ordered Sn0.5Ge0.5O2 (space group P-42_1m, #113), (1 0 0) face, slab thickness = 4.6 Å; PBEsol; mean distance to the nearest neighbour: 1.825 Å; distance between the film's outermost nuclei: 4.395 Å; shortest distance between two atoms: 1.772 Å
CdCl2 (space group R-3m), sheet, 4 layers; PBE+D3(BJ); mean distance to the nearest neighbour: 2.653 Å; height between the outermost atoms: 20.51 Å; mean spacing of the layers: 5.869 Å
Sb2SeTe2 (space group R3m, #160), nanosheet, thickness of 2 layers; PBE+D3(BJ); mean distance to the nearest neighbour: 2.952 Å; height between the outermost atoms: 17.04 Å; mean spacing of the layers: 9.784 Å
B2NAs (space group C2/m), (010) surface, 6.5 Å film; PBE; mean distance to the nearest neighbour: 1.611 Å; distance between the film's outermost nuclei: 6.058 Å; shortest distance between two atoms: 1.436 Å